When YAuO2 in #194 (on the lattice of ScAuO2) is calculated with GGA-PBEsol, the average nearest-neighbor distance is 2.005 Å and the ⟨d_NN⟩ (Y site, 6-fold coordination) is 2.143 Å.
We ran GGA-PBEsol on MgAl in #227 (on the lattice of LiAl) and found that its average nearest-neighbor distance is 2.736 Å and its ⟨d_NN⟩ (Mg site, 8-fold coordination) is 2.736 Å.
When ordered Ga0.25Al0.75As in #215 (on the lattice of InAl3As4) is calculated with GGA-PBEsol, the average nearest-neighbor distance is 2.501 Å and the ⟨d_NN⟩ (Ga site, 4-fold coordination) is 2.509 Å.
When CaCd in #221 (on the lattice of SrCd) is calculated with GGA-PBEsol, the average nearest-neighbor distance is 3.444 Å and the ⟨d_NN⟩ (Ca site, 8-fold coordination) is 3.444 Å.
When Hf2Si in I4/mcm (on the lattice of Ta2Si) is calculated with GGA-PBEsol, the average nearest-neighbor distance is 2.599 Å and the ⟨d_NN⟩ (Hf site, 15-fold coordination) is 3.002 Å.
When B2 YZn in #221 (+2% biaxial strain in the (001) plane, other dimensions held) is calculated with GGA-PBEsol, the average nearest-neighbor distance is 3.091 Å, the shortest Y nearest-neighbour distance is 3.091 Å and the d_max from Y to its first coordination shell is 3.091 Å.
We ran r²SCAN on WGeC2 in #156 (on the lattice of WSiC2) and found that its average nearest-neighbor distance is 1.951 Å and its ⟨d_NN⟩ (Ge site, 4-fold coordination) is 1.927 Å.
We ran GGA-PBEsol on Al2BAs3 in #119 (-1.5% biaxial strain in the (110) plane, other dimensions held) and found that its average nearest-neighbor distance is 2.278 Å, its shortest B nearest-neighbour distance is 2.172 Å and its d_max from B to its first coordination shell is 2.172 Å.
When LaSF in #129 (+3% biaxial strain in the (001) plane, other dimensions held) is calculated with GGA-PBEsol, the average nearest-neighbor distance is 2.705 Å, the shortest F nearest-neighbour distance is 2.601 Å and the d_max from F to its first coordination shell is 3.162 Å.
We ran GGA-PBEsol on CoGa3 in #123 (on the lattice of CoAl3) and found that its average nearest-neighbor distance is 2.524 Å and its mean radius of the first coordination shell around the gallium site is 2.773 Å.
When NbRuSb in #216 (on the lattice of NbFeSb) is calculated with GGA-PBEsol, the average nearest-neighbor distance is 2.549 Å and the ⟨d_NN⟩ (Ru site, 8-fold coordination) is 2.549 Å.
We ran GGA-PBEsol on Ga2AlP2Sb in Cm (on the lattice of Ga2AlP2As) and found that its average nearest-neighbor distance is 2.341 Å and its ⟨d_NN⟩ (Sb site, 4-fold coordination) is 2.553 Å.
When wurtzite GaN in P63mc (-2.25% biaxial strain in the (0001) plane, other dimensions held) is calculated with GGA-PBEsol, the average nearest-neighbor distance is 1.914 Å, the shortest N nearest-neighbour distance is 1.914 Å and the d_max from N to its first coordination shell is 1.930 Å.
We ran GGA-PBEsol on calcite CaCO3 in #167 (+1.6% biaxial strain in the (0001) plane, other dimensions held) and found that its average nearest-neighbor distance is 1.515 Å, its shortest O nearest-neighbour distance is 1.298 Å and its d_max from O to its first coordination shell is 1.298 Å.
We ran GGA-PBEsol on rock-salt TiN in #225 (+1% biaxial strain in the (110) plane, other dimensions held) and found that its average nearest-neighbor distance is 2.113 Å, its shortest Ti nearest-neighbour distance is 2.113 Å and its d_max from Ti to its first coordination shell is 2.123 Å.
When Heusler HfNi2Al (on the lattice of HfNi2Ga) is calculated with GGA-PBEsol, the average nearest-neighbor distance is 2.595 Å and the ⟨d_NN⟩ (Al site, 8-fold coordination) is 2.595 Å.
We ran GGA-PBEsol on LuAu2 in I4/mmm (on the lattice of ScAu2) and found that its average nearest-neighbor distance is 2.870 Å and its ⟨d_NN⟩ (Lu site, 10-fold coordination) is 2.877 Å.
When zinc-blende InP (+2% uniaxial strain along [111], other dimensions held) is calculated with GGA-PBEsol, the average nearest-neighbor distance is 2.556 Å, the shortest P nearest-neighbour distance is 2.556 Å and the d_max from P to its first coordination shell is 2.573 Å.
When ReC2 in P63/mmc (on the lattice of ReB2) is calculated with GGA-PBEsol, the average nearest-neighbor distance is 1.966 Å and the ⟨d_NN⟩ (C site, 3-fold coordination) is 1.830 Å.
We ran GGA-PBEsol on MgSnN2 in R-3m (on the lattice of MgGeN2) and found that its average nearest-neighbor distance is 2.114 Å and its ⟨d_NN⟩ (Sn site, 6-fold coordination) is 2.117 Å.
We ran GGA-PBEsol on Ca3SiN in #221 (on the lattice of Ca3GeN) and found that its average nearest-neighbor distance is 2.575 Å and its ⟨d_NN⟩ (Si site, 12-fold coordination) is 3.363 Å.
We ran GGA-PBEsol on NiS in #194 (on the lattice of NiSe) and found that its average nearest-neighbor distance is 2.463 Å and its ⟨d_NN⟩ (S site, 6-fold coordination) is 2.463 Å.
When NbTiMo2 in #65 (on the lattice of NbWMo2) is calculated with GGA-PBEsol, the average nearest-neighbor distance is 2.715 Å and the ⟨d_NN⟩ (Ti site, 8-fold coordination) is 2.725 Å.
We ran GGA-PBEsol on RuAl in P63/mmc (on the lattice of AgAl) and found that its average nearest-neighbor distance is 2.772 Å and its ⟨d_NN⟩ (Ru site, 12-fold coordination) is 2.844 Å.